Task: estimate the DFT (r2SCAN) result for S bound to the Ta vacancy in tantalum disilicide in P6₂22, No. 180 (S coordinated by 5 Si and 1 Ta) (remark: not checked against measurements).
Answer: binding energy of interstitial S to the vacancy (positive if they attract, without zero-point energy) 3.82 eV and binding energy of interstitial S to the vacancy (positive if they attract, with zero-point energy) 3.83 eV

Task: estimate the PBEsol on rescaled r2SCAN geometries result for S bound to the Ni vacancy in trinickel aluminide in Pm-3m, No. 221 (S coordinated by 8 Ni and 4 Al) (remark: not checked against measurements; run without spin, though r2SCAN would give the crystal moments).
Answer: binding energy of interstitial S to the vacancy (positive if they attract, without zero-point energy) 2.52 eV and binding energy of interstitial S to the vacancy (positive if they attract, with zero-point energy from r2SCAN) 2.58 eV

Q: What does RPBE on rescaled r2SCAN geometries give for S bound to the Ni vacancy in dinickel silicide in Pnma, No. 62 (lowest in energy of the symmetry-distinct Ni sites, S–Ni coordination number 8, one Si atom shifted from Si site to Ni site) (remark: not checked against measurements; the small cell strains the interstitial, raising its energy; includes the vacancy's move to another kind of site)?
A: The binding energy of interstitial S to the vacancy (positive if they attract, without zero-point energy) is 1.96 eV and the binding energy of interstitial S to the vacancy (positive if they attract, with zero-point energy from r2SCAN) is 1.97 eV.

Task: estimate the DFT (r2SCAN) result for S bound to the Zr vacancy in zirconium nitride in Fm-3m, No. 225 (S coordinated by 1 N) (remark: not checked against measurements; the lowest interstitial has a host atom off its site, which may take a high barrier to reach; in the undisturbed crystal it would dissolve less, bind to vacancies much more strongly and perhaps move faster; the small cell strains the interstitial, raising its energy).
Answer: binding energy of interstitial S to the vacancy (positive if they attract, without zero-point energy) 1.75 eV and binding energy of interstitial S to the vacancy (positive if they attract, with zero-point energy) 1.77 eV